Within mTASK, Ba$_{3}$GeO [#221] (remark: doubtful: the gap is so narrow that the bands may be inverted) is found to have a harmonic mean of the directional hole effective masses of 0.079 m0.